When Zn on Ga's site next to Zr on Ga's site in β-Ga2O3 in C2/m (charge +1, spin 1/2, on the Ga site with 4 O at a mean 1.84 Å and the Ga site with 6 O at a mean 2.00 Å, about C1 symmetry, nucleus: O with 2 Ga at 1.90 to 2.02 Å and 1 Zn at 1.98 Å, with the most spin) is calculated with hybrid DFT (HSE06), the ¹⁷O principal hyperfine coupling constant (smallest in magnitude) is 36.0 MHz, the intermediate-magnitude principal value of the ¹⁷O hyperfine tensor is 36.7 MHz, the ¹⁷O HFC principal value A$_{ii}$ (greatest in magnitude) is -290 MHz and the core correction A$_{1c}$ to the ¹⁷O Fermi-contact hyperfine coupling is 93.5 MHz.